SiH3Cl adsorbed on Ru/Si-terminated CsCl-type RuSi(110) precovered with 6.2 CO per nm² (0.97 nm² cell) was studied in rev-vdW-DF2 (remark: it may split as it lands), where its closest Si(ads)–Ru(surf) contact equals 2.46 Å, its shortest bond between an Si atom of the adsorbate and an Si atom of the surface equals 2.92 Å, its closest H(ads)–Ru(surf) contact equals 1.70 Å, its maximum Si-H bond length within the adsorbate equals 1.74 Å and its Si–Cl bond length in the adsorbate equals 2.08 Å. Si₂H₆ adsorbed on the Ru(101̄5) surface precovered with 8.9 × 10^14 O atoms/cm² (1.35 nm² cell) was studied in rev-vdW-DF2 (remark: it may split as it lands; the search may have missed a lower arrangement of the layer), where its closest Si(ads)–Ru(surf) contact equals 2.58 Å, its closest H(ads)–Ru(surf) contact equals 1.70 Å, its maximum Si-H bond length within the adsorbate equals 1.72 Å and its r(Si–Si) within the adsorbate equals 2.33 Å.